{"formula": "F diffusing along the (10-12)[1-210] STGB of hcp Ru", "xc": "r2SCAN", "remark": "this method missed its lab check", "energy of the substitutional F above the most stable state of F there [eV]": 0.00, "energy of the pair of substitutional F and a vacancy on Ru sites above the most stable state of F there [eV]": 0.45, "energy of the interstitial F above the most stable state of F there [eV]": 0.41}